First-principles data

Mg in Im-3m, r2SCAN structure | LAK (remark: the lattice has imaginary phonons at 295 K in one or more functionals) | ρλ at constant λ 9.21 ×10⁻¹⁶ Ω m²
Pd5 Se1 Zn1 in P4/mmm, #123, r2SCAN structure | PBEsol | ρ₀λ product along a (constant mean free path approximation) 38.7 ×10⁻¹⁶ Ω m² | product of bulk resistivity and electron mean free path for current along c, with constant mean free path 22.8 ×10⁻¹⁶ Ω m² | ρ0λ from the directionally averaged conductivity in the constant-mean-free-path approximation 31.4 ×10⁻¹⁶ Ω m²
Pd1 Sr2 in Pnma, #62, r2SCAN structure, axes b < a < c | PBEsol | ρ₀λ product along a (constant mean free path approximation) 43.5 ×10⁻¹⁶ Ω m² | ρ₀λ product along b (constant mean free path approximation) 46.6 ×10⁻¹⁶ Ω m² | product of bulk resistivity and electron mean free path for current along c, with constant mean free path 36.6 ×10⁻¹⁶ Ω m² | ρ0λ from the directionally averaged conductivity in the constant-mean-free-path approximation 41.8 ×10⁻¹⁶ Ω m²
La1 Ni1 P1 in P63/mmc, #194, r2SCAN structure | LAK | ρ₀λ product along a (constant mean free path approximation) 20.9 ×10⁻¹⁶ Ω m² | product of bulk resistivity and electron mean free path for current along c, with constant mean free path 65.9 ×10⁻¹⁶ Ω m² | ρ0λ from the directionally averaged conductivity in the constant-mean-free-path approximation 27.1 ×10⁻¹⁶ Ω m²
alpha-Ti3SiC2 | RPBE (remark: not checked against measurements) | ρ₀λ product along a (constant mean free path approximation) 15.8 ×10⁻¹⁶ Ω m² | product of bulk resistivity and electron mean free path for current along c, with constant mean free path 15.3 ×10⁻¹⁶ Ω m² | product of bulk resistivity and electron mean free path, averaged over current directions, with constant mean free path 15.6 ×10⁻¹⁶ Ω m²
hexagonal WC, r2SCAN structure | r2SCAN + SOC | ρ₀λ product along a (constant mean free path approximation) 30.4 ×10⁻¹⁶ Ω m² | product of bulk resistivity and electron mean free path for current along c, with constant mean free path 34.3 ×10⁻¹⁶ Ω m² | ρ0λ from the directionally averaged conductivity in the constant-mean-free-path approximation 31.6 ×10⁻¹⁶ Ω m²
hcp Re in P63/mmc | RPBE (remark: not checked against measurements; the lattice has imaginary phonons at 295 K in one or more functionals) | ρ₀λ product along a (constant mean free path approximation) 7.27 ×10⁻¹⁶ Ω m² | product of bulk resistivity and electron mean free path for current along c, with constant mean free path 4.60 ×10⁻¹⁶ Ω m² | product of bulk resistivity and electron mean free path, averaged over current directions, with constant mean free path 6.09 ×10⁻¹⁶ Ω m²
Al12 Re1 in Im-3, #204, r2SCAN structure | r2SCAN + SOC | ρλ at constant λ 23.5 ×10⁻¹⁶ Ω m²